DFT results

- Zr3SiC (Cmcm, No. 63): DFT-r2SCAN second-order elastic constant C11 251 GPa, second-order elastic constant C12 120 GPa, second-order elastic constant C13 101 GPa, second-order elastic constant C22 218 GPa, second-order elastic constant C23 93.7 GPa, second-order elastic constant C33 316 GPa
- Mg2AuGa8 (P4/mmm): DFT-r2SCAN g(E_F) 0.39 per eV per atom